First-principles data

(001)-oriented silicon (2×1 surface, bare apart from the active site), band of the Si-Cl stretch of Cl bonded to Si (mixed with the motion of the slab's own bonds; one mode per cell) at the reacting site before the step Cl* + H* → HCl(g) (at neighbouring atoms of two dimers in one row (Si-Cl and Sn-H)), 2.4 nm² cell
functional: r2SCAN+rVV10
remark: not checked against measurements; this method's intensities are noisy on Si and Ge, and weak ones by twofold or more
infrared intensity I⊥ (per cell, field perpendicular to the surface plane): 28 km/mol

amorphous SiO2 with 4.1 OH/nm², band of the Si-O stretch of O bonded to Hf and Si (mixed with the antisymmetric Hf-O stretch of O bonded to Hf and Si; the 3rd highest in wavenumber of 3 such; one mode per cell) at the reacting site after the step O-H* + (O)2HfCl2* → (O)3HfCl* + HCl (earlier: HfCl4 binds at O-H and loses Cl as HCl, then the grafted group loses Cl as HCl to another O-H), 1.5 nm² cell
functional: rev-vdW-DF2
remark: not checked against measurements; one small patch, and a learned potential made the glass; the product may have lower forms
infrared intensity I⊥ (per cell, field perpendicular to the surface plane): 16 km/mol

otherwise H-covered Ge(001)-2×1, band of the bend of GeH bonded to two Ge (the higher in wavenumber of 2 such; one mode per cell) at the reacting site after the step GeH3* → GeH* + H2(g) (at the two atoms of one dimer (Ge-GeH3 and Ge-H)), 2.6 nm² cell
functional: DFT (PBEsol)
remark: not checked against measurements; the product may have lower forms; rough, from few k-points
sum of the two in-plane components of the infrared intensity per cell: 440 km/mol

hydroxylated (-111) surface of monoclinic ZrO2 with 2.3 terminal OH/nm², 2.3 bridging OH/nm² and 2.3 H2O/nm², band of the O-H stretch of hydrogen-bonded OH bonded to two Zr (3 modes per cell), 1.3 nm² cell
functional: DFT (PBEsol)
remark: not checked against measurements
infrared intensity I⊥ (per cell, field perpendicular to the surface plane): 50 km/mol

hydroxylated (0001) surface of α-Al2O3 at a bridging OH coverage of 15.3 nm⁻², band of the bend of OH bonded to two Al (the highest in wavenumber of 3 such; one mode per cell) at the reacting site before the step O-H* + SiMe2(NMe2)2 → O-SiMe2(NMe2)* + HNMe2, 1.4 nm² cell
functional: r2SCAN+rVV10
remark: not checked against measurements
infrared intensity I⊥ (per cell, field perpendicular to the surface plane): 2.7 km/mol

H-covered 4H-SiC(000-1) with bilayer steps, band of the bend of SiH bonded to three C (4 modes per cell) at the reacting site before the step H* + H* → H2(g) (at two neighbouring atoms of a step's edge (Si-H and Si-H); with very narrow terraces), 2.6 nm² cell
functional: rev-vdW-DF2
remark: not checked against measurements; less sure, as it couples to atoms that were held
infrared intensity I⊥ (per cell, field perpendicular to the surface plane): 36 km/mol

β-Si3N4(10-10) with 4.5 NH2 and 4.5 NH per nm², band of the antisymmetric N-H stretch of hydrogen-bonded NH2 bonded to Si (6 modes per cell), 1.3 nm² cell
functional: HSE06-D3(BJ)
remark: not checked against measurements
infrared intensity I⊥ (per cell, field perpendicular to the surface plane): 1.4 km/mol

pristine Ru(0001), band of the antisymmetric Ru-N stretch of NH2 bonded to two Ru (one mode per cell) at the reacting site after the step NH3 → NH2* + H* (NH3 dissociates at a bond to H), 1.0 nm² cell
functional: DFT (PBEsol)
remark: not checked against measurements; the product may have lower forms
infrared intensity I⊥ (per cell, field perpendicular to the surface plane): 0.0 km/mol

(10-10) face of AlN whose topmost Al atoms each carry one OH and whose topmost N atoms each carry one H, band of the O-H stretch of weakly hydrogen-bonded OH bonded to Al (6 modes per cell), 0.9 nm² cell
functional: r2SCAN+rVV10
remark: not checked against measurements
infrared intensity I⊥ (per cell, field perpendicular to the surface plane): 85 km/mol

amorphous HfO2 slab bearing 6.7 F atoms per nm² of surface, band of the Hf-F stretch of F bonded to Hf (mixed with the antisymmetric Hf-O stretch of O bonded to three Hf; one mode per cell), 1.2 nm² cell
functional: DFT (PBEsol)
remark: not checked against measurements; one small patch, and a learned potential made the glass
infrared intensity I⊥ (per cell, field perpendicular to the surface plane): 140 km/mol

Si0.5Ge0.5(100)-(2×1), with one H on each dimer atom, band of the Ge-H stretch of GeH bonded to two Ge and Si (one mode per cell), 1.2 nm² cell
functional: DFT (PBEsol)
remark: not checked against measurements; one random arrangement of the alloy; rough, from few k-points
sum of the two in-plane components of the infrared intensity per cell: 58 km/mol

amorphous Si2N2O at surface coverages of 1.7 nm⁻² for NH2, 3.4 nm⁻² for OH and 3.4 nm⁻² for NH, band of the antisymmetric N-H stretch of NH2 bonded to Si (2 modes per cell), 1.2 nm² cell
functional: rev-vdW-DF2
remark: not checked against measurements; one small patch, and a learned potential made the glass
infrared intensity I⊥ (per cell, field perpendicular to the surface plane): 8.2 km/mol